Computed values

crystal, symmetry, case, method, remark, total-energy difference E − E_I-43d [meV/atom]
cubic Si3N4, -, -, PET-OMat-S (machine-learned potential), -, 56.34
phenacite-type Ge3N4, -, started as P63/m, optB86b-vdW, doubtful: it includes the strain energy of another functional's geometry, -30.52
Ga, "Cmce, #64", -, PET-OMat-S (machine-learned potential), -, -29.80